DFT results

Compound & Space group & Case & Functional & Remark & Substitution energy [eV] \\
\hline
InMg2SbN4 & Pmn21 & Bi atom occupying a Sb lattice site (BiSb), 1 in 4 & r2SCAN & - & 2.01 \\
SnCdPAs & I212121 & Sb atom occupying an As lattice site (SbAs), 1 in 8 & vdW-DF2 & doubtful: it includes the strain energy of another functional's geometry & 0.32 \\
Cu2ZnGeTe4 & I-4 & Nb substituting for Cu (site 2 of 2), 1 in 8 & r2SCAN+D3(BJ) & - & 1.46 \\
Sc3Te4 & Pbam & Br atom occupying a Te lattice site (BrTe) (4-fold site), 1 in 16 & HSE06 & - & 0.04 \\
C54-TiSi2 & - & Ag atom occupying a Ti lattice site (AgTi), 1 in 12 & HSE06 & doubtful: it includes the strain energy of another functional's geometry & 3.89 \\
ordered SnS1.2Se0.8 & Cm & Ga atom occupying a Sn lattice site (GaSn) (next to 6 S), 1 in 10 & optB86b-vdW & doubtful: it includes the strain energy of another functional's geometry & 0.71 \\
Sn2Zn2AsSb3 & C2 & Te atom occupying a Sb lattice site (TeSb) (site 1 of 2), 1 in 12 & r2SCAN & doubtful & 0.09 \\
RuLaBa2O6 & P-1 & Rb atom occupying a Ba lattice site (RbBa), 1 in 6 & MACE-MPA-0+D3(BJ) (machine-learned potential) & not the ground state & 2.95 \\
Ti3Pt & Pm-3n & Mo substituting for Ti, 1 in 24 & HSE06 & doubtful: it includes the strain energy of another functional's geometry & 0.02 \\
Zn7Pd & Fm-3m & Li atom occupying a Pd lattice site (LiPd), 1 in 4 & optB88-vdW & doubtful: it includes the strain energy of another functional's geometry & 0.46 \\
Zr2Pd9Zn & P4/mmm & Ag substituting for Pd (site 4 of 4), 1 in 36 & PBEsol & - & 0.38 \\
Co12NbTaTi2 & P4/mmm & Mn atom occupying a Ti lattice site (MnTi), 1 in 4 & r2SCAN & doubtful: the cells may be in different spin or electronic states, so their differences needn't come from the stated change & 2.16 \\